{"compound": "TlZn2SbTe4", "space_group": "P-3m1, #164", "method": "r²SCAN, of the electrons alone, at long wavelengths", "optical anisotropy Δn": 0.257, "refractive index": 3.688}
{"compound": "tungsten oxytribromide", "space_group": "C2/m, #12", "method": "r²SCAN, of the electrons alone, at long wavelengths", "optical anisotropy Δn": 0.646, "refractive index": 2.507}
{"compound": "Bi2CdTe4", "space_group": "R-3m, #166", "method": "r²SCAN, of the electrons alone, at long wavelengths", "optical anisotropy Δn": 0.532, "refractive index": 4.489}
{"compound": "Rb2GaF7", "space_group": "P4/mmm, #123", "method": "HSE06, of the electrons alone, at long wavelengths", "optical anisotropy Δn": 0.212, "refractive index": 1.432}
{"compound": "K2TeS2", "space_group": "Cmc21, #36", "method": "r²SCAN, of the electrons alone, at long wavelengths", "optical anisotropy Δn": 0.826, "refractive index": 2.393}
{"compound": "Rb2PdTe2", "space_group": "Immm", "method": "r²SCAN, of the electrons alone, at long wavelengths", "optical anisotropy Δn": 1.345, "refractive index": 2.553}
{"compound": "PbGeSe2", "space_group": "R3m, #160", "method": "r²SCAN, of the electrons alone, at long wavelengths", "optical anisotropy Δn": 0.100, "refractive index": 4.796}
{"compound": "LiCuO2", "space_group": "C2/m, #12", "method": "r²SCAN, of the electrons alone, at long wavelengths", "optical anisotropy Δn": 1.368, "refractive index": 2.575}
{"compound": "wurtzite gallium antimonide", "method": "HSE06+D3, of the electrons alone, at long wavelengths", "optical anisotropy Δn": 0.081, "refractive index": 3.524, "measured": "GaSb (zincblende, F-43m): refractive index = 3.82 (at 1708 nm)"}
{"compound": "TlLuW2O8", "space_group": "P-3m1, #164", "method": "r²SCAN, of the electrons alone, at long wavelengths", "optical anisotropy Δn": 0.060, "refractive index": 1.782}
{"compound": "K2AuP", "space_group": "Cmcm, #63", "method": "r²SCAN, of the electrons alone, at long wavelengths", "optical anisotropy Δn": 0.799, "refractive index": 2.512}
{"compound": "ZrCl4", "space_group": "P21/c", "method": "r²SCAN, of the electrons alone, at long wavelengths", "optical anisotropy Δn": 0.047, "refractive index": 1.921}